Computed values

| compound | symmetry | system | method | remark | ω_max(Γ) [1/cm] |
|---|---|---|---|---|---|
| Ba3Cu2Mg2P4 | P-3m1, trigonal | in the Ba3Mg2Cu2As4 lattice | hybrid DFT (HSE06) | without LO-TO splitting | 332 |